Task: estimate the r2SCAN linear response result for W2MoO2Br11 [P1] (transition: Curie).
Answer: TC^MFA (linear response) 560 K and width of the magnon spectrum calculated by linear response 121 meV

Q: What does HSE give for NaLiBa2F6 [Fm-3m]?
A: The calculated minimum direct band gap is 8.51 eV.